According to r2SCAN, V-doped Σ3 (111)[1-10] symmetric tilt grain boundary of fcc Cu (one solute atom per 0.66 nm²) (remark: not checked against measurements) has a free-surface segregation energy from a substitutional site in bulk Cu (negative if bound) (solute at its most stable site on either fracture surface) of 0.00 eV.

According to r2SCAN, nickel at the coincidence-lattice interface between Cu(111) and the C-terminated (-1-1-1) face of cubic 3C-SiC (one solute atom per 0.72 nm², matched at 13:9 surface cells, rotated by 13.9°, SiC strained by -1.4% and -1.4%) (remark: not checked against measurements; an idealized interface, with no sites tried inside the SiC; includes a transfer of charge that parted faces wouldn't have) has a free-surface segregation energy from a substitutional site in bulk Cu (negative if bound) (solute on the SiC fracture surface) of 0.05 eV.